Computed values

compound; space group; system; functional; volume that one added Pt atom takes up [Å³]; change of the cell's net moment with one Pt atom added [μB]
MgPt5; Cmmm, orthorhombic; Pt self-interstitial; r2SCAN; 27.4; 0.00